BH₃ adsorbed on Ir(111) already carrying 21.3 B adatoms per square nanometre, 1.03 nm² cell by optB88-vdW//rev-vdW-DF2 (remark: the same calculation in rev-vdW-DF2 missed its lab check on clean surfaces; the surface itself rearranges; the layer rearranges into a higher form than its reference, and a lower one may exist; the search may have missed a lower arrangement of the layer) => change in adsorption energy from the clean surface (positive if weaker) 0.39 eV
amorphous In-Ga-Zn-O (In:Ga:Zn = 3:2:1), O atom (bonded to 2 In and 2 Ga; 2.93 Å from the defect) at interstitial H (charge -1; as a hydroxyl; nearest metals Ga at 2.4 Å, In at 2.7 Å, Ga at 2.8 Å, Ga at 3.0 Å and Ga at 3.0 Å) by r2SCAN (remark: not checked against measurements; a learned potential made the glass; metals trap two of the electrons, and in HSE06 such forms are almost never as stable as charge +1; without the cell's charged background, about 0.2 eV higher per unit of positive charge; with the core hole its sign may differ) => initial-state O 1s binding-energy shift (relative to its element's mean in the defect-free film) 0.36 eV, initial-state O 1s binding-energy shift (relative to the same atom without the defect) 0.02 eV
a-InGaZnO₄ with OH (reconstructed), recoil ejection of H from the surface, kick along the outward normal to the H atom, which has 1 H-O bond to the surface and is outermost, 1.16 nm² cell at 0 K by HSE06 on r2SCAN geometries (remark: not checked against measurements; a learned potential made the glass) => frozen-atom removal energy (to take neutral H far away with every atom frozen) 5.18 eV
rupture of the Si–N linkage of Si(NH₂)₃-N(SiH₃)₂, a molecular model of silicon nitride, by HF together with H₃PO₄ in aqueous medium, 3 further explicit waters, etchant at 1 mol/L, its parts already together, associative path by ωB97M-V/C-PCM//B3LYP-D4 (remark: this method missed its lab check; the change with temperature is unreliable; probably overstates the barrier, as another protonated group would leave first; rough, as its top isn't a saddle; ωB97M-V's Si-N barriers are far below those from measured etch rates) => log10 of the Eyring rate per bond in s⁻¹ (80 °C, 1 mol/L of preassociated etchant) -5.7, log10 of the Eyring rate per bond in s⁻¹ (160 °C, 1 mol/L of preassociated etchant) -2.4
amorphous Si₃N₄ surface terminated with 4.3 NH₂ and 4.3 NH groups per nm², band of the Si-N stretch of NH2 bonded to Si (2 modes per cell) at the reacting site after the step N-H* + Hf(NMe2)4 → N-Hf(NMe2)3* + HNMe2, 1.2 nm² cell by r2SCAN+rVV10 (remark: such values missed their lab check in r2SCAN+rVV10; one small patch, and a learned potential made the glass; the product may have lower forms) => harmonic wavenumber of the band's lowest mode 819 cm-1, harmonic wavenumber of the band's highest mode 826 cm-1
α-cristobalite SiO2(101) with 4.9 single silanols per nm², band of the O-H stretch of weakly hydrogen-bonded OH bonded to Si (the higher in wavenumber of 2 such; 2 modes per cell) at the reacting site after the step O-Ru(C5H5)* + HCOOH → O-Ru(O2CH)* + CpH (earlier: RuCp2 binds at O-H and loses Cp as CpH), 1.6 nm² cell by rev-vdW-DF2 (remark: such values missed their lab check in r2SCAN+rVV10; the product may have lower forms) => harmonic wavenumber (intensity-weighted mean) 3610 cm-1
amorphous Ta2O5 with 4.7 OH per nm², Zr atom (in C9H17N2Zr; bonded to 2 N and 5 C, and to O of the surface) of the adsorbed product of the step O-H* + ZrCp(NMe2)3 → O-Zr(C5H5)(NMe2)2* + HNMe2, coverage 0.79 per nm² by r2SCAN on r2SCAN+rVV10 geometries (remark: one small patch, and a learned potential made the glass; the surface is metastable, as it has a lower form; the product may have lower forms) => Bader charge of Zr (ground state) 2.31 e, Bader charge of Zr (with the core hole, counting its charge) 2.21 e, adsorbate's gain of Bader electrons with the core hole (which overstates the charge transfer) 0.18
clean monoclinic HfO₂(-111) surface, one impact of a neutral 25 eV Xe atom, incident along the normal, aimed at a point 0.1 Å from the highest Hf atom, on a line that passes 1.69 Å from O at the top and 0.10 Å from Hf 0.9 Å below the top, slab at 0 K by r2SCAN molecular dynamics (remark: the total energy wasn't well conserved; one trajectory, not a mean) => kinetic energy of the atoms that stay (at the run's end, after 493 fs) 7.12 eV, gain in potential energy (at the run's end, after 493 fs) 8.06 eV, energy carried off by the damping that stands for the surrounding solid (at the run's end, after 493 fs) 7.89 eV
bare rutile GeO2(110), ordered monolayer of the phosphonic acid C6H7O3P (R-PO(OH)2 → RPO3H* + H*, R = phenyl, H* on a surface anion) by BEEF-vdW on rev-vdW-DF2 geometries (remark: this kind of calculation missed its lab check; sensitive to the slab's thickness; at one density or more, not every molecule is bonded to the surface; at one density or more, protons moved, so the layer isn't quite the equation's product; at one density or more, a proton has passed between the heads, so the equation gives their average form) => packing density with the lowest energy per molecule (out of 2.8, 3.74 and 4.2) 2.80 molecules/nm²
non-crystalline In₂O₃, O atom (bonded to 4 In; 2.87 Å from the defect) at an O vacancy holding one H (charge +1; as H on metal; the missing O was bonded to 4 In; nearest metals In at 1.9 Å, In at 2.2 Å, In at 2.2 Å, In at 2.7 Å and In at 3.4 Å) by r2SCAN (remark: not checked against measurements; a learned potential made the glass; without the cell's charged background, about 0.2 eV higher per unit of positive charge; with the core hole its sign may differ) => initial-state O 1s binding-energy shift (relative to its element's mean in the defect-free film) 0.22 eV, initial-state O 1s binding-energy shift (relative to the same atom without the defect) 0.00 eV
single W adatom at a triangular-microfacet step edge (B step) on the (0001) face of Re by transition-state theory on PBEsol with r2SCAN+rVV10's prefactor (remark: the same calculation in r2SCAN+rVV10 missed its lab check on barriers; the prefactor is assumed, and may be tenfold off) => rate per path of descending the step by exchange (25 °C) 0.0076 s⁻¹, rate per path of descending the step by exchange (100 °C) 6.1 s⁻¹, rate per path of descending the step by exchange (250 °C) 12000 s⁻¹, rate per path of descending the step by exchange (400 °C) 850000 s⁻¹
amorphous In-Zn oxide (In:Zn = 1:2), O atom (bonded to 3 In; 3.70 Å from the defect) at an O vacancy (charge +2; the missing O was bonded to 2 In and 2 Zn; nearest metals Zn at 2.1 Å, Zn at 2.3 Å, In at 2.4 Å, In at 2.4 Å and Zn at 2.8 Å) by LAK on r2SCAN geometries (remark: such values missed their lab check; a learned potential made the glass; includes a lasting rearrangement of the glass) => quadrupole coupling C_Q of ¹⁷O 4.16 MHz